First-principles data

r²SCAN run on monoclinic TaV₂Ga₂ (C2/m) finished: average Bader charge of Ta = 0.27 e, average Bader charge of V = 0.51 e, average Bader charge of Ga = -0.65 e
r²SCAN run on orthorhombic CuAg₂Zn₃ (Cmmm) finished: average Bader charge of Cu = -0.19 e, average Bader charge of Ag = -0.29 e, average Bader charge of Zn = 0.25 e
r²SCAN run on Ti11Rh4Pd9 (Cmmm) finished: average Bader charge of Ti = 1.41 e, average Bader charge of Rh = -1.31 e, average Bader charge of Pd = -1.13 e
r²SCAN run on orthorhombic CrFe₃ (Cmmm) finished: average Bader charge of Cr = 0.22 e, average Bader charge of Fe = -0.07 e
r²SCAN run on orthorhombic BaAg₆Sn₆ (Immm) finished: average Bader charge of Ba = 1.18 e, average Bader charge of Ag = -0.20 e, average Bader charge of Sn = 0.00 e
r2SCAN+rVV10 run on monoclinic AgInTeS (Cc) finished: average Bader charge of Ag = 0.30 e, average Bader charge of In = 1.08 e, average Bader charge of Te = -0.50 e, average Bader charge of S = -0.88 e
r²SCAN run on monoclinic V₂Rh₃Ir₃ (Pm) finished: average Bader charge of V = 1.34 e, average Bader charge of Rh = -0.30 e, average Bader charge of Ir = -0.59 e
r²SCAN run on diopside (CaMgSi2O6) (C2/c) finished: average Bader charge of Ca = 1.63 e, average Bader charge of Mg = 1.77 e, average Bader charge of Si = 3.32 e, average Bader charge of O = -1.67 e